First-principles data

Compound & Space group & Theory & Optical dielectric constant (real part, 633 nm) & Imaginary relative permittivity (2nk) at 633 nm \\
\hline
Pd4Al3Ge & R3 & r2SCAN & 3.0 & 29 \\
ZnRhNi2C & P4/mmm, no. 123 & r2SCAN & 0.47 & 17 \\
Sr6Ag5Au & Cmmm & r2SCAN & 0.18 & 7.4 \\
In3RhLa2 & Pmm2, no. 25 & r2SCAN & 0.17 & 15 \\
AlCoFe2 & F-43m, no. 216 & r2SCAN & -2.8 & 21 \\
Pt9CaSr2 & R-3m, no. 166 & r2SCAN & -9.3 & 21 \\
Y5PSe5 & C2/m, no. 12 & r2SCAN+rVV10 & 2.6 & 1.1 \\
EuBe13 & Fm-3c & r2SCAN & -0.10 & 18 \\
GaYb & Pm-3m, no. 221 & r2SCAN & 1.5 & 17 \\
In2ZnHf6 & P-62m, no. 189 & r2SCAN & -2.3 & 24 \\
Hf2YB6 & P6/mmm, no. 191 & r2SCAN & 9.2 & 14 \\
BaAuAlSn2 & I4mm & r2SCAN & -0.82 & 18 \\
Ag4CaP2 & R-3m, no. 166 & r2SCAN & 16 & 20 \\
Zr3Pt3Zn2Al & Amm2 & r2SCAN & 5.2 & 28 \\
Ta2NiP & Amm2 & r2SCAN & 7.8 & 26 \\
Y3Pt2Ga4 & C2/m & r2SCAN & -3.8 & 19 \\